The O_i–Mg_Si center in 4H-silicon carbide (4H polytype, charge -1, spin 1/2, on the quasi-cubic site of Si, about Cs symmetry, nucleus: Si with 4 C at 1.81 to 1.88 Å, 1.81 Å from the atom with the most spin, mean of 2 alike) was studied in DD-PBE0 on HSE06 geometries (remark: the isotropic part lacks core polarization), where its isotropic ²⁹Si hyperfine coupling a equals 29.1 MHz and its axial ²⁹Si hyperfine coupling b (A∥ = a + 2b) equals 0.69 MHz.

Within DD-PBE0 on HSE06 geometries, Pt on Si's site next to Sb on Si's site in diamond cubic Si (Fd-3m) (charge 0, spin 1/2, about Cs symmetry, nucleus: Si with 3 Si at 2.33 to 2.35 Å and 1 Sb at 2.53 Å, 4.07 Å from the atom with the most spin) (remark: the isotropic part lacks core polarization) is found to have an isotropic ²⁹Si hyperfine coupling a of -14.0 MHz and an axial ²⁹Si hyperfine coupling b (A∥ = a + 2b) of -4.02 MHz.

Re_Si in quartz (silicon dioxide) (P3221) (charge +2, spin 1/2, about C2 symmetry, nucleus: Si with 4 O at 1.58 to 1.73 Å, 3.28 Å from the atom with the most spin, mean of 2 alike) was studied in PBEsol on HSE06 geometries (remark: the isotropic part lacks core polarization), where its isotropic ²⁹Si hyperfine coupling a equals -5.99 MHz and its axial ²⁹Si hyperfine coupling b (A∥ = a + 2b) equals -1.09 MHz.

The Ti_Si–C_Si center in β-silicon nitride (charge -1, spin 1/2, about Cs symmetry, nucleus: Si with 4 N at 1.71 to 1.73 Å, 3.15 Å from the atom with the most spin) was studied in r2SCAN on HSE06 geometries (remark: the isotropic part lacks core polarization), where its isotropic ²⁹Si hyperfine coupling a equals -8.94 MHz and its axial ²⁹Si hyperfine coupling b (A∥ = a + 2b) equals -0.81 MHz.

Within DD-PBE0 on HSE06 geometries, the Y_Al–Si_Al center in alpha-aluminum oxide (R-3c) (charge 0, spin 1/2, about C3 symmetry, nucleus: Si with 3 O at 1.71 Å, part of the defect and with the most spin) (remark: this charge is never the stable one; the isotropic part lacks core polarization) is found to have an isotropic ²⁹Si hyperfine coupling a of -1898 MHz and an axial ²⁹Si hyperfine coupling b (A∥ = a + 2b) of -51.7 MHz.

Re_Si in zinc-blende Si0.5Ge0.5 (an ordered alloy, charge 0, spin 1/2, about D2d symmetry, nucleus: Si with 4 Ge at 2.40 Å, 7.85 Å from the atom with the most spin, mean of 4 alike) was studied in HSE (remark: the isotropic part lacks core polarization), where its isotropic ²⁹Si hyperfine coupling a equals 1.48 MHz and its axial ²⁹Si hyperfine coupling b (A∥ = a + 2b) equals 0.18 MHz.

The O_N–C_N center in sinoite (disilicon dinitride oxide) (charge +1, spin 1/2, about C1 symmetry, nucleus: Si with 1 O at 1.62 Å, 2 N at 1.71 to 1.73 Å and 1 C at 1.82 Å, 1.82 Å from the atom with the most spin) was studied in HSE (remark: the isotropic part lacks core polarization), where its isotropic ²⁹Si hyperfine coupling a equals 35.3 MHz and its axial ²⁹Si hyperfine coupling b (A∥ = a + 2b) equals -0.97 MHz.